Simulation summary

[r2SCAN meta-GGA] TlNpTaO6 in Imma, 237Np Mössbauer spectrum: isomer shift against NpAl2 (Np) = -63 mm/s
[r2SCAN+U+rVV10] orthorhombic C3H7CoNO7 in P212121, no. 19: shear modulus = 15.4 GPa, Young's modulus = 37.3 GPa, Poisson ratio = 0.21, density = 2.01 g/cm³, hydrostatic bulk modulus = 19.8 GPa, universal anisotropy index = 1.4
[r2SCAN meta-GGA] tetragonal Ti4GaAs in P4/mcc, no. 124: plasma frequency = 2.87 eV, rms Fermi velocity = 3.36 ×10⁵ m/s, resistivity times mean free path = 22.2 ×10⁻¹⁶ Ω m², lowest plasma frequency = 2.28 eV, highest plasma frequency = 3.79 eV, resistivity times mean free path along best axis = 13.6 ×10⁻¹⁶ Ω m²
[r2SCAN meta-GGA] orthorhombic Ti2Nb3B6 in Cmmm, no. 65: calculated band gap = 0.0 eV
[r2SCAN meta-GGA] SrAuAl in P213: mean Bader charge (Sr) = 1.39 e, mean Bader charge (Au) = -2.66 e, mean Bader charge (Al) = 1.27 e
[r2SCAN+rVV10] monoclinic Cs2LaNdSe4 in P2/m, no. 10 (remark: 4f levels left out): energy above hull = 2 meV/atom, density = 5.14 g/cm³
[r2SCAN meta-GGA] tetragonal GdPdAuSi2 in I-4m2, no. 119: states at the Fermi level = 0.30 per eV per atom
[r2SCAN+rVV10 shifted to the HSE06 gap] C6Br2F4 in P21/c: onset of direct absorption at 1 per μm = 4.90 eV, calculated onset above band gap = 0.58 eV, onset of direct absorption at 10 per μm = 5.32 eV, direct absorption at 589 nm = 0.00 per μm, efficiency of an ideal solar cell 0.5 μm thick by direct absorption = 0.0 %